Task: estimate the mBJ result for S-site P in wurtzite SZn in P6₃mc (substituted fraction x = 1/18).
Answer: net spin moment of the cell 1 μB and largest spin moment on one atom 0.279 μB

Task: estimate the DFT (PBEsol) result for a neutral O vacancy defect (site 2 of 4) in monoclinic O₈Ti₃Zr in P2/m (48-atom supercell).
Answer: net spin moment of the cell 2 μB and largest spin moment on one atom 0.174 μB